DFT results

BiPdS (P213); isotropic Eliashberg theory in PBEsol; isotropic Migdal–Eliashberg critical temperature: 0.3 K
rock-salt CuBr; r2SCAN meta-GGA; static dielectric constant: 77.6 [lab value: CuBr (F-43m): static permittivity 7.9 (295 K)]
Y2CrO6 (#15); r2SCAN meta-GGA; volume: 12.3 A^3/atom
Lu2Mg2Ru (#139); r2SCAN meta-GGA; calculated density: 7.37 g/cm^3; energy relative to competing phases: -5 meV atom⁻¹; atomization energy per atom: 3.99 eV per atom; density of states at the Fermi level: 0.44 per eV per atom
ZrWRe (#74); r2SCAN meta-GGA; theoretical band gap: 0.00 eV
Co2FeSi (#225); r2SCAN meta-GGA; calculated density: 7.63 g/cm^3; energy relative to competing phases: -54 meV atom⁻¹; atomization energy per atom: 5.11 eV per atom; density of states at the Fermi level: 0.17 per eV per atom
CaCd(SeCN)4 (#5); r2SCAN meta-GGA; calculated density: 3.20 g/cm^3; energy relative to competing phases: 318 meV atom⁻¹; atomization energy per atom: 4.62 eV per atom
Sr3IrN3 (P63/m); r2SCAN meta-GGA; magnetization M: 0.13 Bohr magnetons per atom